Formula & Case & Theory & Remark & Coverage in equilibrium with 10 Pa of AlF at 200 °C [per nm²] & Coverage in equilibrium with 10 Pa of AlF at 300 °C [per nm²] & Coverage in equilibrium with 10 Pa of AlF at 400 °C [per nm²] \\
\hline
an adlayer of AlF on Rh(100) & 1.16 nm² cell & harmonic free energies on rev-vdW-DF2 & not checked against measurements; rough, and ignores reactions; a lower bound, as no denser layer was counted & 13.8 & 13.8 & 13.8 \\